Computed values

HSE06 on r2SCAN geometries gives an O atom (bonded to 1 Ga and 2 Zn at 1.81 to 1.93 Å) in low-density amorphous InGaZnO$_4$ (5.24 g/cm³) (melt-quench model no. 6, without defects) (remark: such values missed their lab check; a learned potential made the glass) a ¹⁷O NMR quadrupolar coupling parameter C_Q of 5.01 MHz.
HSE06 on r2SCAN geometries gives an O atom (bonded to 2 In and 2 Zn; 2.09 Å from the defect) at an O vacancy holding one H (charge -1; as H on metal; the missing O was bonded to 2 In and 2 Zn; nearest metals Zn at 1.8 Å, In at 2.0 Å, Zn at 2.3 Å, In at 2.7 Å and In at 3.7 Å) in a-InGaZnO (In:Ga:Zn = 5:1:6) (remark: such values missed their lab check; a learned potential made the glass; it may ionize in a larger cell; metals trap two of the electrons, and in HSE06 such forms are almost never as stable as charge +1) a ¹⁷O NMR quadrupolar coupling parameter C_Q of 2.79 MHz.
LAK on r2SCAN geometries predicts that an O atom (bonded to 1 In and 2 Zn; 2.99 Å from the defect) at an O vacancy holding two H (charge 0; as two H on metals; the missing O was bonded to 1 Ga and 3 Zn; nearest metals Zn at 2.0 Å, Zn at 2.1 Å, Ga at 2.6 Å, Zn at 2.8 Å and Zn at 3.3 Å) in a-InGaZnO (In:Ga:Zn = 1:3:6) (remark: such values missed their lab check; a learned potential made the glass) has a ¹⁷O NMR quadrupolar coupling parameter C_Q of 4.91 MHz.
HSE06 on r2SCAN geometries gives an O atom (bonded to 2 In, 1 Ga and 1 Zn; 3.92 Å from the defect) at interstitial H (charge -1; as H on metal; nearest metals In at 1.9 Å, In at 1.9 Å, Ga at 2.7 Å, Zn at 3.0 Å and Zn at 3.0 Å) in a-InGaZnO (In:Ga:Zn = 3:1:1) (remark: such values missed their lab check; a learned potential made the glass; usually not the lowest form at this charge; includes a lasting rearrangement of the glass) a ¹⁷O NMR quadrupolar coupling parameter C_Q of 2.60 MHz.
HSE06 on r2SCAN geometries gives an O atom (bonded to 4 In; 3.93 Å from the defect) at an O vacancy (charge 0; the missing O was bonded to 1 In, 1 Ga and 2 Zn; nearest metals Ga at 1.7 Å, In at 1.9 Å, Zn at 2.0 Å, Zn at 2.6 Å and Ga at 2.8 Å) in amorphous In-Ga-Zn oxide (In:Ga:Zn = 2:1:3) (remark: such values missed their lab check; a learned potential made the glass; it may ionize in a larger cell) a ¹⁷O NMR quadrupolar coupling parameter C_Q of -1.46 MHz.
HSE06 on r2SCAN geometries predicts that an O atom (bonded to 2 In and 2 Zn at 1.96 to 2.18 Å) in amorphous In-Ga-Zn oxide (In:Ga:Zn = 5:1:3) (defect-free, quenched sample 1) (remark: such values missed their lab check; a learned potential made the glass) has a ¹⁷O NMR quadrupolar coupling parameter C_Q of -2.44 MHz.
HSE06 on r2SCAN geometries gives an O atom (bonded to 3 Ga; 2.64 Å from the defect) at an O vacancy (charge 0; the missing O was bonded to 3 Ga; nearest metals Ga at 1.3 Å, Ga at 1.7 Å, Ga at 3.0 Å, Ga at 3.2 Å and Ga at 3.3 Å) in non-crystalline Ga$_2$O$_3$ (remark: such values missed their lab check; a learned potential made the glass; includes a lasting rearrangement of the glass) a ¹⁷O NMR quadrupolar coupling parameter C_Q of 5.07 MHz.
r2SCAN gives an O atom (bonded to 3 Ga; 2.65 Å from the defect) at an O vacancy (charge +2; the missing O was bonded to 3 Ga; nearest metals Ga at 2.1 Å, Ga at 2.6 Å, Ga at 2.7 Å, Ga at 3.1 Å and Ga at 3.4 Å) in amorphous In-Ga oxide (In:Ga = 1:5) (remark: such values missed their lab check; a learned potential made the glass; includes a lasting rearrangement of the glass) a ¹⁷O NMR quadrupolar coupling parameter C_Q of 4.73 MHz and a η$_Q$ of 0.80.
LAK on r2SCAN geometries gives an O atom (bonded to 4 In at 2.15 to 2.30 Å) in a-InGaZnO (In:Ga:Zn = 4:2:3) (melt-quench model no. 6, without defects) (remark: such values missed their lab check; a learned potential made the glass) a ¹⁷O NMR quadrupolar coupling parameter C_Q of 2.18 MHz.
r2SCAN gives an O atom (bonded to 3 In; 2.85 Å from the defect) at interstitial H (charge -1; as a hydroxyl; nearest metals In at 2.3 Å, In at 2.6 Å, In at 2.7 Å, In at 2.8 Å and In at 3.0 Å) in non-crystalline In$_2$O$_3$ (remark: such values missed their lab check; a learned potential made the glass; it may ionize in a larger cell; metals trap two of the electrons, and in HSE06 such forms are almost never as stable as charge +1; includes a lasting rearrangement of the glass) a ¹⁷O NMR quadrupolar coupling parameter C_Q of 5.70 MHz and a η$_Q$ of 0.25.
HSE06 on r2SCAN geometries predicts that an O atom (bonded to 4 In; 3.99 Å from the defect) at interstitial H (charge -1; as H on metal; nearest metals In at 1.9 Å, In at 2.3 Å, In at 2.7 Å, In at 3.2 Å and Ga at 3.4 Å) in non-crystalline In-Ga oxide of metal composition In:Ga = 1:1 (remark: such values missed their lab check; a learned potential made the glass; usually not the lowest form at this charge) has a ¹⁷O NMR quadrupolar coupling parameter C_Q of -2.43 MHz.
HSE06 on r2SCAN geometries predicts that an O atom (bonded to 1 In and 3 Zn at 1.94 to 2.17 Å) in non-crystalline In-Zn oxide of metal composition In:Zn = 1:5 (melt-quench model no. 2, without defects) (remark: such values missed their lab check; a learned potential made the glass) has a ¹⁷O NMR quadrupolar coupling parameter C_Q of -1.19 MHz.
r2SCAN gives an O atom (bonded to 2 Ga and 1 Zn at 1.84 to 1.98 Å) in a-InGaZnO (In:Ga:Zn = 1:3:2) (melt-quench model no. 4, without defects) (remark: such values missed their lab check; a learned potential made the glass) a ¹⁷O NMR quadrupolar coupling parameter C_Q of 5.98 MHz and a η$_Q$ of 0.51.
r2SCAN with semicore states gives an O atom (bonded to 2 In and 1 Ga at 1.83 to 2.11 Å) in amorphous In-Ga-Zn oxide (In:Ga:Zn = 3:1:2) (defect-free, quenched sample 2) (remark: such values missed their lab check; a learned potential made the glass) a ¹⁷O NMR quadrupolar coupling parameter C_Q of -4.63 MHz.
LAK on r2SCAN geometries predicts that an O atom (bonded to 1 In and 3 Zn; 3.36 Å from the defect) at an O vacancy holding two H (charge +2; as one H on metal and a hydroxyl; the missing O was bonded to 1 In and 3 Zn; nearest metals Zn at 1.9 Å, Zn at 1.9 Å, In at 2.4 Å, Zn at 2.5 Å and Zn at 3.0 Å) in non-crystalline In-Zn oxide of metal composition In:Zn = 1:3 (remark: such values missed their lab check; a learned potential made the glass) has a ¹⁷O NMR quadrupolar coupling parameter C_Q of -1.28 MHz.
LAK on r2SCAN geometries predicts that an O atom (bonded to 1 In and 2 Ga; 3.83 Å from the defect) at interstitial H (charge +1; as a hydroxyl; nearest metals Ga at 2.3 Å, Ga at 2.5 Å, Zn at 2.6 Å, In at 2.7 Å and Zn at 3.2 Å) in amorphous In-Ga-Zn oxide (In:Ga:Zn = 2:2:1) (remark: such values missed their lab check; a learned potential made the glass) has a ¹⁷O NMR quadrupolar coupling parameter C_Q of 3.68 MHz.